ScPtZn (space group Pnma, No. 62) / r2SCAN+rVV10 / density ρ 9.93 g/cm³ / signed distance to the hull of all other phases (positive above) 26 meV atom⁻¹ / E_coh 4.98 eV per atom / density of states at the Fermi level 0.43 per eV per atom
NbTeSe (space group P3m1) / vdW-DF3-opt2 / density ρ 6.97 g/cm³ / signed distance to the hull of all other phases (positive above) 51 meV atom⁻¹ / density of states at the Fermi level 0.73 per eV per atom
AgC4N3 (space group Ima2, No. 46) / r2SCAN+D4 / density ρ 2.73 g/cm³ / signed distance to the hull of all other phases (positive above) 515 meV atom⁻¹
YAu6 (space group R-3, No. 148) / DFT-r2SCAN / density ρ 16.09 g/cm³ / signed distance to the hull of all other phases (positive above) 26 meV atom⁻¹ / E_coh 3.94 eV per atom / density of states at the Fermi level 0.31 per eV per atom
AlSiCN (space group P3m1, No. 156) / r2SCAN+rVV10 / density ρ 3.25 g/cm³ / signed distance to the hull of all other phases (positive above) 38 meV atom⁻¹ / E_coh 6.23 eV per atom
ZnPtO3 (space group R-3, No. 148) / DFT-r2SCAN / density ρ 9.44 g/cm³ / signed distance to the hull of all other phases (positive above) 39 meV atom⁻¹ / E_coh 4.15 eV per atom
RbRh2P2 (space group P4/nmm) / r2SCAN+rVV10 / density ρ 5.63 g/cm³ / signed distance to the hull of all other phases (positive above) 286 meV atom⁻¹ / E_coh 4.46 eV per atom / density of states at the Fermi level 0.51 per eV per atom
Ca2HgAl2 (space group I4/mmm) / DFT-PBEsol / density ρ 4.29 g/cm³ / density of states at the Fermi level 0.67 per eV per atom
Ga3AsS3 (space group Amm2, No. 38) / DFT-r2SCAN / density ρ 4.01 g/cm³ / signed distance to the hull of all other phases (positive above) 18 meV atom⁻¹ / E_coh 3.59 eV per atom
Pd4Pt5In2Sn (space group P4/mmm, No. 123) / DFT-r2SCAN / density ρ 15.03 g/cm³ / signed distance to the hull of all other phases (positive above) 7 meV atom⁻¹ / E_coh 4.86 eV per atom / density of states at the Fermi level 0.69 per eV per atom
KLu2Zn4Ge2 (space group P-3m1, No. 164) / DFT-r2SCAN / density ρ 6.85 g/cm³ / E_coh 3.00 eV per atom / density of states at the Fermi level 0.398 per eV per atom
Na2HPO4 (space group Pmn21, No. 31) / DFT-PBEsol / density ρ 2.25 g/cm³ [experiment: Na2HPO4 (nahpolite, P21/m): density = 2.58 g/cm³]
Li16Nd5S4Cl23 (space group F-43m, No. 216) / r2SCAN+rVV10 / density ρ 2.76 g/cm³ / signed distance to the hull of all other phases (positive above) 86 meV atom⁻¹
NiPS (space group Pmn21, No. 31) / DFT-r2SCAN / density ρ 4.63 g/cm³ / signed distance to the hull of all other phases (positive above) 31 meV atom⁻¹ / E_coh 4.09 eV per atom / density of states at the Fermi level 0.49 per eV per atom
NiHfS2 (space group P21/m) / DFT-r2SCAN / density ρ 7.41 g/cm³ / E_coh 5.52 eV per atom
α-BiNbO4 / DFT-r2SCAN / density ρ 7.24 g/cm³ / signed distance to the hull of all other phases (positive above) -38 meV atom⁻¹ / E_coh 5.65 eV per atom [experiment: BiNbO4 (phase not stated): density = 7.297 g/cm³ (from XRD lattice parameters)]
MgAl2S4 (space group R-3m) / DFT-r2SCAN / density ρ 2.32 g/cm³ / signed distance to the hull of all other phases (positive above) 27 meV atom⁻¹ / E_coh 4.33 eV per atom
Ba2(IO3)(OH)3 (space group P31m, No. 157) / r2SCAN+rVV10 / density ρ 5.10 g/cm³ / signed distance to the hull of all other phases (positive above) 62 meV atom⁻¹ / E_coh 4.19 eV per atom
Pd5TlP (space group P4/mmm, No. 123) / DFT-r2SCAN / density ρ 11.48 g/cm³ / signed distance to the hull of all other phases (positive above) -39 meV atom⁻¹ / E_coh 4.16 eV per atom / density of states at the Fermi level 0.15 per eV per atom
SrCaRh2Si4 (space group Amm2, No. 38) / DFT-r2SCAN / density ρ 4.91 g/cm³ / E_coh 4.92 eV per atom / density of states at the Fermi level 0.393 per eV per atom
MoSi2-type OsAl2 / DFT-r2SCAN / density ρ 9.79 g/cm³ / signed distance to the hull of all other phases (positive above) -87 meV atom⁻¹ / E_coh 5.73 eV per atom
BeGa2Te4 (space group I-4) / r2SCAN+rVV10 / density ρ 5.52 g/cm³ / signed distance to the hull of all other phases (positive above) -8 meV atom⁻¹ / E_coh 3.26 eV per atom
LiSbO3 (space group Pnna, No. 52) / DFT-r2SCAN / density ρ 5.42 g/cm³ / signed distance to the hull of all other phases (positive above) -51 meV atom⁻¹ / E_coh 4.38 eV per atom
Mn2I3Br (space group P3m1) / r2SCAN+rVV10 / density ρ 4.98 g/cm³ / signed distance to the hull of all other phases (positive above) 13 meV atom⁻¹ / E_coh 3.03 eV per atom